We ran r2SCAN on an O vacancy with 2 N in place of 2 O beside it near the interface of amorphous Al2O3 on amorphous InGa3Zn2O8 (0.3 Å into the amorphous InGa3Zn2O8 from interface 1) (remark: one site in one model; shallow levels aren't counted; involves a charge at which two N have bonded as N2 or its anion; the defect moves or rebonds away from this site; includes a wider rearrangement of the stack) and found that its preferred charge state for a Fermi level at the valence band top of amorphous InGa3Zn2O8 is 6 e.

We ran TASK on C on O's site with added H near the interface of amorphous HfO2 on amorphous InGa3Zn2O8 (1.9 Å into the amorphous InGa3Zn2O8 from interface 1) (remark: one site in one model; shallow levels aren't counted; the passivant doesn't stay bonded at the defect; includes a wider rearrangement of the stack) and found that its preferred charge state for a Fermi level at the valence band top of amorphous InGa3Zn2O8 is 7 e and its stable charge state with the Fermi level at the conduction band minimum of a-InGa3Zn2O8 is -1 e.